First-principles data

BaMg$_6$Tl$_2$ in P4/mmm by r²SCAN → permittivity at 633 nm (ε1) -17, permittivity at 633 nm (ε2) 20
Ti$_3$PdC in Cmcm by r²SCAN → permittivity at 633 nm (ε1) -3.4, permittivity at 633 nm (ε2) 20
YAg$_7$Ga$_5$ in Imm2 by r²SCAN → permittivity at 633 nm (ε1) -18, permittivity at 633 nm (ε2) 24
NbNiCuAl in F$\bar{4}$3m by r²SCAN → permittivity at 633 nm (ε1) 5.1, permittivity at 633 nm (ε2) 21
Ti$_5$VMn$_4$ in P4/mmm by r²SCAN → permittivity at 633 nm (ε1) 3.3, permittivity at 633 nm (ε2) 16
MoPd$_3$ in Pmmn by r²SCAN → permittivity at 633 nm (ε1) 5.9, permittivity at 633 nm (ε2) 43
cubic Ag3 F12 Li4 Rb1 in #204 by r²SCAN → permittivity at 633 nm (ε1) 3.9, permittivity at 633 nm (ε2) 0.34
V$_2$W$_3$Mo$_3$ in Immm by r²SCAN → permittivity at 633 nm (ε1) -2.8, permittivity at 633 nm (ε2) 26
YMg$_2$Ag$_3$ in P4/mmm by r²SCAN → permittivity at 633 nm (ε1) -9.9, permittivity at 633 nm (ε2) 9.9
Ti$_2$TaNb in P4/mmm by r²SCAN → permittivity at 633 nm (ε1) -3.2, permittivity at 633 nm (ε2) 12
IrPd2Ga2 in Cmmm by r²SCAN → permittivity at 633 nm (ε1) -0.97, permittivity at 633 nm (ε2) 16
MgAg2In in P4/mmm by r²SCAN → permittivity at 633 nm (ε1) -14, permittivity at 633 nm (ε2) 24